Within r2SCAN meta-GGA, a two-dimensional SiS monolayer with the SnS-type lattice (relaxed from a polar start) (remark: not checked against measurements; the polarization's branch is taken from another method; another form is lower than the polar one) is found to have an in-plane 2D electric polarization of 648 pC/m and a cation effective charge over the full polar displacement of 3.7 e. monolayer SnGeSeTe in the SnS structure (Ge, Te above, Sn, Se below) (relaxed from a polar start) was studied in HSE06 on r2SCAN+rVV10 geometries (remark: not checked against measurements), where its in-plane 2D electric polarization equals 339 pC/m, its electrostatic potential difference (top vacuum minus bottom vacuum) equals -0.379 V and its cation effective charge over the full polar displacement equals 5.5 e.